First-principles data

At the DD-RSH-CAM level, a palladium-on-aluminum substitution (PdAl) in Al2MgO4 spinel shows a ZPL energy for hole capture by the -1 charge state of 4.62 eV, a reorganization energy for hole capture by the q = -1 defect of 1.61 eV, a mean phonon energy ħω for hole capture at q = -1 of 69 meV, a lower-bound Huang-Rhys factor for capture of a hole by the defect with charge -1 of 23.4, a classical barrier for nonradiative hole capture in charge state -1 of 1.40 eV and an emission peak energy for radiative hole capture in charge state -1 of 3.01 eV.

According to HSE06, B on Si's site in 3C-SiC in F-43m (remark: not checked against measurements) has a zero-phonon transition energy for electron capture by the q = 0 defect of 1.88 eV, a structural relaxation energy after a defect of charge 0 captures an electron of 0.94 eV, a ⟨ħω⟩ (e⁻ capture, initial q = 0) of 61 meV, a lower limit of the Huang-Rhys parameter for electron capture at q = 0 of 15.3, a classical barrier for electron capture by multiphonon emission at a center of charge 0 of 0.24 eV and a vertical emission energy for radiative electron capture by the 0 state of 0.94 eV.

According to DD-RSH-CAM, W on Si's site in HfSiO4 in I41/amd has a zero-phonon transition energy for electron capture by the q = +2 defect of 4.60 eV, a structural relaxation energy after a defect of charge +2 captures an electron of 1.44 eV, a ⟨ħω⟩ (e⁻ capture, initial q = +2) of 96 meV, a lower limit of the Huang-Rhys parameter for electron capture at q = +2 of 15.0, a classical barrier for electron capture by multiphonon emission at a center of charge +2 of 1.74 eV and a vertical emission energy for radiative electron capture by the +2 state of 3.16 eV.

According to r²SCAN with HSE06 band edges, Fe on Ga's site in GaAl3P4 in P-43m (an ordered alloy) (remark: this method missed its lab check on levels) has a ZPL energy for hole capture by the -1 charge state of 1.38 eV, a reorganization energy for hole capture by the q = -1 defect of 0.10 eV and an emission linewidth at 300 K for hole capture by the -1 charge state of 0.17 eV.

According to HSE06, Ca on Al's site in Al4Sb3As in P-43m (an ordered alloy) (remark: not converged with the cell's size; not checked against measurements) has a zero-phonon transition energy for electron capture by the q = 0 defect of 1.25 eV, a structural relaxation energy after a defect of charge 0 captures an electron of 0.28 eV, a ⟨ħω⟩ (e⁻ capture, initial q = 0) of 21 meV, a classical barrier for electron capture by multiphonon emission at a center of charge 0 of 0.86 eV, a vertical emission energy for radiative electron capture by the 0 state of 0.97 eV and a free-to-bound emission linewidth at 300 K (electron capture in charge state 0) of 0.29 eV.

At the HSE06 level, an iridium-on-gallium substitution (IrGa) in ordered Ga0.125Al0.875N in Cm (ordered alloy) shows a zero-phonon transition energy for electron capture by the q = +1 defect of 3.01 eV, a structural relaxation energy after a defect of charge +1 captures an electron of 0.71 eV, a ⟨ħω⟩ (e⁻ capture, initial q = +1) of 89 meV, a lower limit of the Huang-Rhys parameter for electron capture at q = +1 of 7.9, a classical barrier for electron capture by multiphonon emission at a center of charge +1 of 1.88 eV and a vertical emission energy for radiative electron capture by the +1 state of 2.30 eV.

According to r²SCAN with HSE06 band edges, substitutional calcium (CaSi) in c-Si (remark: a charge may not be stable; not converged with the cell's size) has a zero-phonon transition energy for electron capture by the q = +1 defect of 0.61 eV.

At the r²SCAN with HSE06 band edges level, a selenium-on-oxygen substitution (SeO) in bromellite (BeO) shows a zero-phonon transition energy for electron capture by the q = +1 defect of 7.14 eV, a structural relaxation energy after a defect of charge +1 captures an electron of 1.43 eV, a ⟨ħω⟩ (e⁻ capture, initial q = +1) of 92 meV, a lower limit of the Huang-Rhys parameter for electron capture at q = +1 of 15.7, a classical barrier for electron capture by multiphonon emission at a center of charge +1 of 5.69 eV and a free-to-bound emission linewidth at 300 K (electron capture in charge state +1) of 0.88 eV.

According to DD-RSH-CAM, a palladium-on-aluminum substitution (PdAl) in AlSb in F-43m has a ZPL energy for hole capture by the -2 charge state of 1.10 eV, a reorganization energy for hole capture by the q = -2 defect of 0.14 eV, a mean phonon energy ħω for hole capture at q = -2 of 29 meV, a lower-bound Huang-Rhys factor for capture of a hole by the defect with charge -2 of 4.9, a classical barrier for nonradiative hole capture in charge state -2 of 1.65 eV and an emission peak energy for radiative hole capture in charge state -2 of 0.96 eV.

According to r²SCAN with HSE06 band edges, a gold interstitial defect (Au_i) in Aurivillius-phase Bi2O9SrTa2 in Cmc2_1 (remark: a lower state may be missing) has a ZPL energy for hole capture by the +2 charge state of 2.09 eV, a reorganization energy for hole capture by the q = +2 defect of 1.30 eV and an emission linewidth at 300 K for hole capture by the +2 charge state of 0.67 eV.

At the r²SCAN+rVV10 with HSE06 band edges level, a platinum-on-lead substitution (PtPb) in rock-salt PbS (remark: this method missed its lab check on levels) shows a zero-phonon transition energy for electron capture by the q = +2 defect of 0.55 eV, a structural relaxation energy after a defect of charge +2 captures an electron of 0.43 eV, a ⟨ħω⟩ (e⁻ capture, initial q = +2) of 15 meV, a lower limit of the Huang-Rhys parameter for electron capture at q = +2 of 28.6 and a classical barrier for electron capture by multiphonon emission at a center of charge +2 of 0.01 eV.

According to r²SCAN+rVV10 with HSE06 band edges, a rhodium-on-zinc substitution (RhZn) in ordered Mg0.5Zn0.5Se in P-4m2 (ordered alloy) has a zero-phonon transition energy for electron capture by the q = +1 defect of 2.23 eV, a structural relaxation energy after a defect of charge +1 captures an electron of 0.41 eV, a ⟨ħω⟩ (e⁻ capture, initial q = +1) of 25 meV, a lower limit of the Huang-Rhys parameter for electron capture at q = +1 of 16.3, a classical barrier for electron capture by multiphonon emission at a center of charge +1 of 2.02 eV and a free-to-bound emission linewidth at 300 K (electron capture in charge state +1) of 0.36 eV.

At the HSE06 level, Co on Ga's site in beta-Ga2O3 in C2/m (on the 4i site with 6 O neighbours at a mean 2.00 Å) (remark: this method missed its lab check on levels) shows a zero-phonon transition energy for electron capture by the q = +1 defect of 3.26 eV, a structural relaxation energy after a defect of charge +1 captures an electron of 0.71 eV, a ⟨ħω⟩ (e⁻ capture, initial q = +1) of 81 meV, a lower limit of the Huang-Rhys parameter for electron capture at q = +1 of 8.7, a classical barrier for electron capture by multiphonon emission at a center of charge +1 of 2.30 eV and a vertical emission energy for radiative electron capture by the +1 state of 2.55 eV.

According to r²SCAN with HSE06 band edges, a fluorine-on-phosphorus substitution (FP) in ordered In0.5Al0.5P in P-4m2 has a zero-phonon transition energy for electron capture by the q = +2 defect of 1.36 eV, a structural relaxation energy after a defect of charge +2 captures an electron of 0.47 eV, a ⟨ħω⟩ (e⁻ capture, initial q = +2) of 21 meV, a lower limit of the Huang-Rhys parameter for electron capture at q = +2 of 22.2, a classical barrier for electron capture by multiphonon emission at a center of charge +2 of 0.41 eV and a free-to-bound emission linewidth at 300 K (electron capture in charge state +2) of 0.38 eV.

At the HSE06 level, a bismuth-on-zinc substitution (BiZn) in zinc-blende TeZn shows a ZPL energy for hole capture by the 0 charge state of 1.51 eV, a reorganization energy for hole capture by the q = 0 defect of 0.49 eV, a mean phonon energy ħω for hole capture at q = 0 of 10 meV, a lower-bound Huang-Rhys factor for capture of a hole by the defect with charge 0 of 50.0, a classical barrier for nonradiative hole capture in charge state 0 of 0.54 eV and an emission peak energy for radiative hole capture in charge state 0 of 1.03 eV.

According to HSE06, an iridium-on-aluminum substitution (IrAl) in ordered Ga0.875Al0.125As in F-43m (ordered alloy) (remark: a lower state may be missing) has a zero-phonon transition energy for electron capture by the q = +1 defect of 0.87 eV.

At the DD-RSH-CAM level, bismuth replacing aluminum in Al2SbAs in P-4m2, no. 115 (chemically ordered alloy) shows a zero-phonon transition energy for electron capture by the q = +1 defect of 0.79 eV, a structural relaxation energy after a defect of charge +1 captures an electron of 0.14 eV, a ⟨ħω⟩ (e⁻ capture, initial q = +1) of 30 meV, a lower limit of the Huang-Rhys parameter for electron capture at q = +1 of 4.8, a classical barrier for electron capture by multiphonon emission at a center of charge +1 of 0.74 eV and a vertical emission energy for radiative electron capture by the +1 state of 0.65 eV.

According to HSE06, a tungsten-on-antimony substitution (WSb) in stibnite S3Sb2 (4c site, 5-fold coordinated by sulfur, average site–S distance 2.70 Å) (remark: a charge may not be stable) has a zero-phonon transition energy for electron capture by the q = +2 defect of 0.93 eV.

According to r²SCAN+rVV10 with HSE06 band edges, a vanadium-on-arsenic substitution in α-As2Se3 (Wyckoff position 4e, coordinated by 3 Se at 2.42 Å on average) (remark: this method missed its lab check on levels) has a ZPL energy for hole capture by the -1 charge state of 1.35 eV, a reorganization energy for hole capture by the q = -1 defect of 0.23 eV, a mean phonon energy ħω for hole capture at q = -1 of 21 meV, a lower-bound Huang-Rhys factor for capture of a hole by the defect with charge -1 of 11.0, a classical barrier for nonradiative hole capture in charge state -1 of 1.37 eV and an emission linewidth at 300 K for hole capture by the -1 charge state of 0.26 eV.

At the r²SCAN with HSE06 band edges level, Ta on In's site in InAl3P4 in P-43m (an ordered alloy) shows a ZPL energy for hole capture by the 0 charge state of 1.30 eV, a reorganization energy for hole capture by the q = 0 defect of 0.16 eV, a mean phonon energy ħω for hole capture at q = 0 of 45 meV, a lower-bound Huang-Rhys factor for capture of a hole by the defect with charge 0 of 3.6, a classical barrier for nonradiative hole capture in charge state 0 of 2.04 eV and an emission linewidth at 300 K for hole capture by the 0 charge state of 0.24 eV.

At the r²SCAN with HSE06 band edges level, a chromium-on-lead substitution (CrPb) in antiferroelectric O3PbZr (Wyckoff site 4g, coordinated by 4 O atoms, average bond length 2.50 Å) (remark: this method missed its lab check on levels) shows a ZPL energy for hole capture by the 0 charge state of 2.45 eV and a reorganization energy for hole capture by the q = 0 defect of 1.73 eV.

According to DD-RSH-CAM, a niobium-on-bismuth substitution (NbBi) in rhombohedral Bi2Se3 in R-3m (remark: this method missed its lab check on levels) has a ZPL energy for hole capture by the +1 charge state of 0.52 eV, a reorganization energy for hole capture by the q = +1 defect of 0.20 eV, a mean phonon energy ħω for hole capture at q = +1 of 20 meV, a lower-bound Huang-Rhys factor for capture of a hole by the defect with charge +1 of 10.2, a classical barrier for nonradiative hole capture in charge state +1 of 0.12 eV and an emission peak energy for radiative hole capture in charge state +1 of 0.32 eV.

According to DD-RSH-CAM, a gold-on-calcium substitution (AuCa) in CaF2 in Fm-3m (remark: this method missed its lab check on levels) has a ZPL energy for hole capture by the -1 charge state of 6.82 eV, a reorganization energy for hole capture by the q = -1 defect of 2.47 eV, a mean phonon energy ħω for hole capture at q = -1 of 37 meV, a lower-bound Huang-Rhys factor for capture of a hole by the defect with charge -1 of 66.3, a classical barrier for nonradiative hole capture in charge state -1 of 1.91 eV and an emission peak energy for radiative hole capture in charge state -1 of 4.35 eV.

According to DD-RSH-CAM, Mo on Ti's site in anatase TiO2 in I41/amd has a ZPL energy for hole capture by the +1 charge state of 3.09 eV, a reorganization energy for hole capture by the q = +1 defect of 1.06 eV, a mean phonon energy ħω for hole capture at q = +1 of 87 meV, a lower-bound Huang-Rhys factor for capture of a hole by the defect with charge +1 of 12.1, a classical barrier for nonradiative hole capture in charge state +1 of 0.98 eV and an emission peak energy for radiative hole capture in charge state +1 of 2.03 eV.

According to r²SCAN+rVV10 with HSE06 band edges, a copper interstitial defect (Cu_i) in antimonselite (Sb2Se3) (remark: a lower state may be missing) has a zero-phonon transition energy for electron capture by the q = +3 defect of 1.05 eV, a structural relaxation energy after a defect of charge +3 captures an electron of 0.83 eV and a classical barrier for electron capture by multiphonon emission at a center of charge +3 of 0.01 eV.

According to r²SCAN with HSE06 band edges, a nickel-on-zinc substitution (NiZn) in ordered Mg0.5Zn0.5O in Pmc2_1 (ordered alloy) (remark: this method missed its lab check on levels) has a zero-phonon transition energy for electron capture by the q = +1 defect of 2.08 eV, a structural relaxation energy after a defect of charge +1 captures an electron of 0.95 eV, a ⟨ħω⟩ (e⁻ capture, initial q = +1) of 66 meV, a lower limit of the Huang-Rhys parameter for electron capture at q = +1 of 14.3, a classical barrier for electron capture by multiphonon emission at a center of charge +1 of 0.34 eV and a free-to-bound emission linewidth at 300 K (electron capture in charge state +1) of 0.64 eV.

At the HSE06 level, a rhenium-on-gallium substitution (ReGa) in 3C-GaP shows a ZPL energy for hole capture by the -1 charge state of 1.74 eV, a reorganization energy for hole capture by the q = -1 defect of 0.26 eV, a mean phonon energy ħω for hole capture at q = -1 of 30 meV, a lower-bound Huang-Rhys factor for capture of a hole by the defect with charge -1 of 8.5, a classical barrier for nonradiative hole capture in charge state -1 of 2.12 eV and an emission peak energy for radiative hole capture in charge state -1 of 1.48 eV.

At the DD-RSH-CAM level, interstitial Cl in YAG (Y3Al5O12) in Ia-3d (remark: a lower state may be missing; the guest may have taken a host atom's site; this method missed its lab check on levels) shows a ZPL energy for hole capture by the -1 charge state of 4.61 eV, a reorganization energy for hole capture by the q = -1 defect of 2.59 eV, an emission peak energy for radiative hole capture in charge state -1 of 2.02 eV and an emission linewidth at 300 K for hole capture by the -1 charge state of 0.98 eV.

According to HSE06, a tantalum interstitial defect (Ta_i) in zinc-blende SZn in F-43m (remark: a lower state may be missing; this method missed its lab check on levels) has a ZPL energy for hole capture by the +1 charge state of 2.35 eV, a reorganization energy for hole capture by the q = +1 defect of 0.59 eV, a mean phonon energy ħω for hole capture at q = +1 of 26 meV, a lower-bound Huang-Rhys factor for capture of a hole by the defect with charge +1 of 23.0, a classical barrier for nonradiative hole capture in charge state +1 of 1.30 eV and an emission peak energy for radiative hole capture in charge state +1 of 1.76 eV.

According to r²SCAN with HSE06 band edges, a niobium-on-aluminum substitution (NbAl) in ordered In0.125Al0.875N in Cm (ordered-alloy cell, site 4b, N coordination number 4, mean interatomic distance to these N atoms 1.90 Å) has a ZPL energy for hole capture by the +1 charge state of 2.69 eV, a reorganization energy for hole capture by the q = +1 defect of 0.76 eV, a mean phonon energy ħω for hole capture at q = +1 of 85 meV, a lower-bound Huang-Rhys factor for capture of a hole by the defect with charge +1 of 9.0, a classical barrier for nonradiative hole capture in charge state +1 of 1.23 eV and an emission linewidth at 300 K for hole capture by the +1 charge state of 0.62 eV.

At the r²SCAN+rVV10 with HSE06 band edges level, I on Te's site in 2H-MoTe2 in P63/mmc (remark: this method missed its lab check on levels) shows a ZPL energy for hole capture by the 0 charge state of 1.01 eV, a reorganization energy for hole capture by the q = 0 defect of 0.18 eV, a mean phonon energy ħω for hole capture at q = 0 of 19 meV, a lower-bound Huang-Rhys factor for capture of a hole by the defect with charge 0 of 9.4, a classical barrier for nonradiative hole capture in charge state 0 of 0.95 eV and an emission linewidth at 300 K for hole capture by the 0 charge state of 0.23 eV.

At the r²SCAN with HSE06 band edges level, a rhodium-on-titanium substitution (RhTi) in macedonite (O3PbTi) shows a zero-phonon transition energy for electron capture by the q = 0 defect of 2.13 eV, a structural relaxation energy after a defect of charge 0 captures an electron of 0.70 eV, a ⟨ħω⟩ (e⁻ capture, initial q = 0) of 66 meV, a lower limit of the Huang-Rhys parameter for electron capture at q = 0 of 10.6, a classical barrier for electron capture by multiphonon emission at a center of charge 0 of 0.73 eV and a free-to-bound emission linewidth at 300 K (electron capture in charge state 0) of 0.55 eV.